DFT results

According to r2SCAN, TiMnCo2Rh2Al2 (P-4m2, no. 115) has an abs. cross section per particle volume (small sphere in water, 400–700 nm) of 8.9 μm²/μm³ and an abs. cross section per particle volume (small sphere in water, 700–1350 nm) of 3.5 μm²/μm³.
At the r2SCAN+U shifted to the HSE06 gap level, Ni2InSbO6 (R3) shows an E_onset (direct absorption, α = 1/μm) of 3.60 eV, a calculated offset of the absorption onset above the band gap of 0.66 eV, an E_onset (direct absorption, α = 10/μm) of 4.63 eV, a 589 nm absorption coefficient due to k-conserving transitions of 0.00 per μm and a theoretical maximum power conversion efficiency of a 0.5 μm thick solar cell from direct absorption of 1.7 %.
At the r2SCAN+rVV10 level, cesium hexabromoselenate (Fm-3m, no. 225) shows a Vzz(Cs) of 0.00 ×10²¹ V/m², a Vzz(Se) of 0.00 ×10²¹ V/m², a Vzz(Br) of 47.9 ×10²¹ V/m², a quadrupole asymmetry parameter for bromine of 0.00, a Br quadrupolar coupling constant CQ (absolute value) of 357 MHz and a highest nuclear quadrupole resonance frequency of bromine of 179 MHz.
At the r2SCAN level, Hf2Pd4ZnAl (P-3m1, no. 164) shows a K0 of 163 GPa.
According to r2SCAN, W2Ir9Pt (P4/mmm) has an ε″ (interband, 0.5 eV) of 110, an ε″ (interband, 0.75 eV) of 67, an ε″ (interband, 1 eV) of 66, an ε″ (interband, 1.25 eV) of 61, an ε″ (interband, 1.5 eV) of 55 and an ε″ (interband, 2 eV) of 47.
At the r2SCAN level, Ni5GaBi (P4/mmm) shows a free-carrier plasma frequency of 3.03 eV, a √⟨v_F²⟩ of 3.16 ×10⁵ m/s, an interconnect figure of merit ρλ of 19.9 ×10⁻¹⁶ Ω m², a ħω_p,min of 2.90 eV, a maximum plasma frequency of 3.28 eV and a ρ0λ along the best axis of 19.6 ×10⁻¹⁶ Ω m².
According to r2SCAN+rVV10, CsSbCl4 (C2/m, no. 12) has a formation enthalpy of -1.57 eV atom⁻¹.
According to r2SCAN+rVV10, C14H20CoN10O8 (P-1, no. 2) has a formation energy relative to the convex hull of 127 meV atom⁻¹, an atomisation energy per atom of 4.79 eV atom⁻¹ and a ρ of 1.84 g/cm³.